DFT results

K₂CaSn₂S₄ (space group #12), (100) surface plane, 13.0 Å film by HISS → electron affinity 2.64 eV
Pd₆SiSb₂ (space group #189), (101̄0) surface plane, 18.1 Å film by GGA-PBEsol → work function 4.70 eV
Ba₃In₂Bi₄ (space group #12) by GGA-PBEsol → density of states within about 0.2 eV of the Fermi level 0.262 states/eV per atom, shear modulus (Hill average) 12.87 GPa, Young's modulus (Hill average) 33.64 GPa, Poisson's ratio (Hill average) 0.307, longitudinal speed of sound in a polycrystal 2.511 km/s, transverse speed of sound in a polycrystal 1.326 km/s
Cs₃NaLa₂Ru₂O₁₂ (space group #115) by r²SCAN → density 5.697 g/cm³, mean distance to the nearest neighbour 2.163 Å, lattice constant a 6.082 Å, lattice constant c 8.616 Å, mean distance from Cs to its 12 nearest neighbours 3.069 Å, mean distance from Na to its 12 nearest neighbours 3.012 Å
NH₄At (space group #215), (110) surface plane, 15.4 Å film by HISS → calculated smallest direct gap 3.543 eV
Hf₂ZrNi₃PdAs₄ (space group #8) by r²SCAN → hole mass (harmonic mean over directions) 0.556 m_e, energy of mixing from Hf2ZrNi4As4 and Hf2ZrPd4As4 in the I-42m structure 5.789 meV/atom
MgSn₃O₄ (space group #12), freestanding sheet, 1 layer by rVV10 → energy of formation -1.58 eV per atom
SrAg₂Si₂ (space group #139) by rSCAN → density of states within about 0.4 eV of the Fermi level 0.296 states/eV per atom
Cs₂Rb₂OAt₂ (space group #139), (100) surface plane, 8.5 Å film by r2SCAN+D4 → ionization potential 2.67 eV
MgZn₃Sn₂O₈ (space group #12), nitrogen replacing oxygen (next to 1 Mg, 2 Sn and 1 Zn), 1 in 16 by r²SCAN → lattice constant a 10.56 Å, lattice constant b 6.245 Å, lattice constant c 6.013 Å, mean distance from the doped site to its 4 nearest neighbours 2.150 Å, change in volume per atom 0.839 %
Zr₅Sn₃S (space group #193) by OFR2 → density of states within about 0.4 eV of the Fermi level 0.508 states/eV per atom
fluorite-type CoSi2 (space group Fm-3m), In substituting for Co, 1 in 16 by r²SCAN → density of states within about 0.4 eV of the Fermi level 0.290 states/eV per atom